Computed values

Formula, System, Theory, Remark, "Log10 of the Eyring rate per bond in s⁻¹ (80 °C, 1 mol/L of etchant)"
the aqueous cleavage of the Si-Si bond of SiH(SiH3)(OH)-SiH3 (a cluster model of silicon) by NH2O⁻, "3 further explicit waters, etchant at 1 mol/L, associative path", DLPNO-CCSD(T)/CBS//B3LYP-D4 plus ωB97M-V/SMD solvation, this method missed its lab check; the change with temperature is unreliable, 7.1